First-principles data

## non-crystalline HfO₂ carrying 6.7 fluorine atoms per nm² of surface, surface Hf atom (bonded to 5 O and F, and to F of the adsorbate; 3.1 Å below the adsorbate-free surface's top heavy atom) beside intact adsorbed BF3, adsorbed at an areal density of 0.84/nm²
r2SCAN ΔSCF on r2SCAN+rVV10 geometries results
remark: its lab check passed, but had no case like this; one small patch, and a learned potential made the glass; the surface is metastable, as it has a lower form; its calibration, in a metal, may not carry over; less sure for a transition metal in a compound
Hf 4f7/2 binding energy (referenced to the vacuum level of the adsorbate-free surface, calibrated to one measured line): 22.79 eV